[optB88-vdW//rev-vdW-DF2] TaCl dissociation (TaCl* → Ta* + Cl*) on Al3Ta(110), Al terminated, at an Al precoverage of 17.2 per nm², supercell area of 1.4 nm² (remark: the same calculation in rev-vdW-DF2 missed its lab check on clean surfaces' barriers; the surface itself rearranges; an adsorbed state may be short-lived; a lower path, on which other bonds change too, may exist): reverse barrier referenced to the products adsorbed separately = 0.22 eV
[DFT-LDA] Ti-doped polar orthorhombic ZrO2 (Pca2₁) with Ti on 12.5% of cation sites, Zr28Ti4O64 SQS supercell, one configuration, matched to the polar phase's (111) plane at +2% biaxial strain, own lowest-energy orientation (remark: not checked against measurements; the polar phase is strongly distorted; the best-oriented polar phase is strongly distorted): relative energy with respect to the ferroelectric Pca2_1 film = 0.0 meV per formula unit
[r2SCAN meta-GGA] zinc-blende gallium arsenide, Ga-site Ta, q = +1, 1 unpaired spin (remark: the force constants are rough; sensitive to a small gap between the defect's levels): on-site force constant of Ta along the softest direction = 15.0 eV/Å², on-site force constant of Ta along the intermediate principal axis = 16.5 eV/Å², on-site IFC of Ta (stiffest axis) = 16.5 eV/Å²
[RPBE//r2SCAN+rVV10] Ge(001)-(2×1) with no spectator adsorbates around the reaction site, reaction BCl2* → BCl* + Cl* (decomposition of an adsorbed fragment; the group's Cl moves to a surface Ge atom that is three or more bonds from its site, and its B atom bonds to a surface Ge atom that is bonded to its site) at neighbouring atoms of two dimers in one row (Ge-BCl2 and Ge-Cl), 2.56 nm² supercell (remark: not checked against measurements; other bonds change too): energy of the products relative to the reactants = 0.42 eV
[r2SCAN on HSE06 geometries] wurtzite aluminum nitride, complex of Al-site B and Al-site Zr, charge -1, spin 1, about Cs symmetry, nucleus: N with 4 Al at 1.87 to 1.91 Å, 3.74 Å from the atom with the most spin, mean of 2 alike (remark: sensitive to the k-mesh): C_Q(¹⁴N) = 0.30 MHz, N↑ − N↓ in the atom's Voronoi cell = 0.048 electrons
[HSE06-D3(BJ)//r2SCAN+rVV10] α-cristobalite SiO2(101) slab with 4.9 single Si–OH groups per square nanometer of surface, reaction O-H* + SiMe(OMe)3 + H2O → O-SiMe(OMe)2* + MeOH + H2O (first ligand exchange), cell area 1.63 nm² (remark: not checked against measurements): coadsorption energy of the two molecules before reaction (negative when bound) = -1.84 eV, energy of the separated products relative to the separated reactants = -0.66 eV, E(separated products) − E(separated reactants) at the best site found = -0.94 eV, energy of the adsorbed products relative to the separated reactants, prior to desorption = -1.81 eV, combined desorption energy of both gaseous products = 1.15 eV
[r2SCAN+rVV10] amorphous InGaZnO4 surface with 6.9 OH groups per nm², loss peak (mostly the O-H stretch of OH bonded to Ga) in the infrared difference spectrum (after less before, reacting groups only, field normal to the surface, 20 cm-1 line width) of the step O-H* + O-SiMe2(NMe2)* → (O)2SiMe2* + HNMe2 (earlier: SiMe2(NMe2)2 binds at O-H and loses NMe2 as HNMe2), 1.2 nm² surface cell (remark: such values missed their lab check in r2SCAN+rVV10; one small patch, and a learned potential made the glass; the product may have lower forms): harmonic frequency = 3785 cm^-1
[r2SCAN meta-GGA] diamond cubic Si in Fd-3m, Se on Si's site next to Te on Si's site, net spin 1 μB at charge +1 and 0 μB at charge 0 (remark: depends on the cell's size; such energies were too low in their lab check): classical (Franck-Condon) emission energy for radiative electron capture at charge +1 = 0.06 eV, vertical optical transition energy for electron ionization at q = 0 = 0.09 eV, vertical transition energy for radiative hole capture, initial charge state 0 = 0.69 eV, E_opt (vertical), hole photoionization to the valence band from charge +1 = 0.71 eV